Computed values

(110) IrMnMoSi surface (F$\bar{4}$3m), 4.2 Å thick film by PBEsol+DMFT → long-time d-shell moment in the paramagnet (maximum over sites) 3.542 μ_B, largest instantaneous d-electron local moment 3.713 μ_B
Ir$_{2}$Rh (Immm) by PBEsol+DMFT → long-time d-shell moment in the paramagnet (maximum over sites) 0.088 μ_B, largest instantaneous d-electron local moment 1.280 μ_B, quasiparticle mass renormalization 1.055
MoSe$_{4}$V (Pmma), neutral selenium monovacancy (next to 1 Mo and 2 V), simulation box of 24 atoms by PBEsol+DMFT → long-time d-shell moment in the paramagnet (maximum over sites) 0.669 μ_B, largest instantaneous d-electron local moment 1.951 μ_B
Cr$_{2}$N$_{2}$TiW (P4mm), carbon substitutional on nitrogen (next to 1 Cr, 1 Ti and 4 W), 1 out of 8 by PBEsol+DMFT → long-time d-shell moment in the paramagnet (maximum over sites) 0.262 μ_B, largest instantaneous d-electron local moment 1.977 μ_B
chromium diarsenide (C2/m) by PBEsol+DMFT → long-time d-shell moment in the paramagnet (maximum over sites) 0.357 μ_B, largest instantaneous d-electron local moment 1.971 μ_B, quasiparticle mass renormalization 1.326
(100) CaNiSb$_{2}$ surface (P4/nmm), 6.5 Å thick film by PBEsol+DMFT → long-time d-shell moment in the paramagnet (maximum over sites) 0.098 μ_B, largest instantaneous d-electron local moment 0.978 μ_B, quasiparticle mass renormalization 1.195
La2Co4Ge3As (P4mm), neutral As interstitial, 30-atom cell by PBEsol+DMFT → long-time d-shell moment in the paramagnet (maximum over sites) 0.534 μ_B, largest instantaneous d-electron local moment 1.455 μ_B
Co$_{3}$Pd (P4/mmm), neutral interstitial oxygen, simulation box of 32 atoms by PBEsol+DMFT → long-time d-shell moment in the paramagnet (maximum over sites) 1.427 μ_B, largest instantaneous d-electron local moment 1.814 μ_B
(110) Co$_{3}$Cu surface (P4/mmm), 5.2 Å thick film by PBEsol+DMFT → long-time d-shell moment in the paramagnet (maximum over sites) 1.450 μ_B, largest instantaneous d-electron local moment 1.804 μ_B, quasiparticle mass renormalization 3.820
A-site-ordered perovskite Al$_{4}$Mn$_{3}$O$_{12}$Y by PBEsol+DMFT (remark: not the ground state) → long-time d-shell moment in the paramagnet (maximum over sites) 3.955 μ_B, largest instantaneous d-electron local moment 4.032 μ_B
Cu$_{2}$O$_{4}$Zn (I4$_{1}$/amd), cadmium substitutional on zinc, 1 out of 4 by PBEsol+DMFT (remark: not the ground state) → long-time d-shell moment in the paramagnet (maximum over sites) 1.656 μ_B, largest instantaneous d-electron local moment 1.732 μ_B
Al$_{3}$Ge$_{2}$La$_{3}$Ni (P$\bar{6}$2m) by PBEsol+DMFT → long-time d-shell moment in the paramagnet (maximum over sites) 0.094 μ_B, largest instantaneous d-electron local moment 1.021 μ_B, quasiparticle mass renormalization 1.093
Mn$_{2}$Pd$_{3}$ (I4/mmm) by PBEsol+DMFT (remark: not the ground state) → long-time d-shell moment in the paramagnet (maximum over sites) 4.035 μ_B, largest instantaneous d-electron local moment 4.113 μ_B
dicobalt silicide (Pnma) by PBEsol+DMFT → long-time d-shell moment in the paramagnet (maximum over sites) 0.278 μ_B, largest instantaneous d-electron local moment 1.397 μ_B
PdRh, film, in (0001) orientation,, t$_{film}$ ≈ 9 Å, surface ∥ parent {0001}_hex by PBEsol+DMFT → long-time d-shell moment in the paramagnet (maximum over sites) 0.223 μ_B, largest instantaneous d-electron local moment 1.333 μ_B, quasiparticle mass renormalization 1.260
Ba$_{3}$O$_{9}$Ta$_{2}$Ti (P$\bar{3}$m1) by PBEsol+DMFT → long-time d-shell moment in the paramagnet (maximum over sites) 0.404 μ_B, largest instantaneous d-electron local moment 1.372 μ_B